Calculated properties

Within HSE06 on r²SCAN geometries, a Zn atom (bonded to 4 O; 2.62 Å from the defect) at an O vacancy holding one H (charge +1; as H on metal; the missing O was bonded to 1 Ga and 3 Zn; nearest metals Zn at 1.8 Å, Zn at 1.9 Å, Zn at 2.6 Å, Ga at 3.0 Å and In at 3.4 Å) in non-crystalline InGaZnO4 (remark: such values missed their lab check; a learned potential made the glass) is found to have a quadrupole coupling C_Q of ⁶⁷Zn of -23.6 MHz.
A Zn atom (bonded to 4 O; 3.64 Å from the defect) at an O vacancy holding one H (charge -1; as H on metal; the missing O was bonded to 1 In, 1 Ga and 2 Zn; nearest metals Ga at 1.5 Å, Zn at 1.9 Å, Zn at 2.6 Å, In at 2.7 Å and Ga at 3.6 Å) in amorphous indium gallium zinc oxide with an atomic ratio of In:Ga:Zn = 1:3:2 was studied in r²SCAN (remark: such values missed their lab check; a learned potential made the glass; it may ionize in a larger cell; metals trap two of the electrons, and in HSE06 such forms are almost never as stable as charge +1), where its quadrupole coupling C_Q of ⁶⁷Zn equals 40.2 MHz and its field-gradient asymmetry η equals 0.67.
A Zn atom (bonded to 3 O and 1 H; to 4 O without the defect; 1.71 Å from the defect) at an O vacancy holding two H (charge 0; as two H on metals; the missing O was bonded to 2 Ga and 1 Zn; nearest metals Ga at 1.7 Å, Zn at 1.9 Å, Ga at 2.9 Å, Zn at 3.4 Å and Zn at 3.6 Å) in amorphous gallium-zinc oxide (1:5 Ga:Zn) was studied in r²SCAN (remark: such values missed their lab check; a learned potential made the glass; includes a lasting rearrangement of the glass), where its quadrupole coupling C_Q of ⁶⁷Zn equals 12.5 MHz and its field-gradient asymmetry η equals 0.41.
A Zn atom (bonded to 4 O; 3.46 Å from the defect) at interstitial H (charge -1; as a hydroxyl; nearest metals Ga at 2.4 Å, Zn at 2.4 Å, Zn at 2.7 Å, Zn at 3.1 Å and Zn at 3.2 Å) in amorphous gallium-zinc oxide (1:1 Ga:Zn) was studied in r²SCAN (remark: such values missed their lab check; a learned potential made the glass; metals trap two of the electrons, and in HSE06 such forms are almost never as stable as charge +1; includes a lasting rearrangement of the glass), where its quadrupole coupling C_Q of ⁶⁷Zn equals 28.1 MHz and its field-gradient asymmetry η equals 0.60.
Within r²SCAN with semicore states, a Zn atom (bonded to 4 O at 1.91 to 2.08 Å) in amorphous indium gallium zinc oxide with an atomic ratio of In:Ga:Zn = 4:2:3 (defect-free, quenched sample 5) (remark: such values missed their lab check; a learned potential made the glass) is found to have a quadrupole coupling C_Q of ⁶⁷Zn of -20.0 MHz.
Within HSE06 on r²SCAN geometries, a Zn atom (bonded to 4 O; 3.21 Å from the defect) at interstitial H (charge -1; as H on metal; nearest metals Zn at 1.8 Å, In at 1.9 Å, Zn at 2.0 Å, Zn at 3.0 Å and In at 3.1 Å) in amorphous In-Zn oxide (In:Zn = 1:1) (remark: such values missed their lab check; a learned potential made the glass; it may ionize in a larger cell; usually not the lowest form at this charge; the sign means little, as η is near 1) is found to have a quadrupole coupling C_Q of ⁶⁷Zn of 15.0 MHz.
A Zn atom (bonded to 4 O; 3.47 Å from the defect) at an O vacancy (charge 0; the missing O was bonded to 1 In and 2 Zn; nearest metals In at 1.8 Å, Zn at 1.8 Å, Zn at 2.2 Å, Zn at 2.8 Å and In at 3.4 Å) in amorphous In-Ga-Zn oxide (In:Ga:Zn = 1:1:2) was studied in r²SCAN (remark: such values missed their lab check; a learned potential made the glass), where its quadrupole coupling C_Q of ⁶⁷Zn equals 12.6 MHz and its field-gradient asymmetry η equals 0.83.
A Zn atom (bonded to 4 O at 1.92 to 2.03 Å) in amorphous indium gallium zinc oxide with an atomic ratio of In:Ga:Zn = 2:1:2 (defect-free, quenched sample 1) was studied in r²SCAN with semicore states (remark: such values missed their lab check; a learned potential made the glass), where its quadrupole coupling C_Q of ⁶⁷Zn equals -20.3 MHz.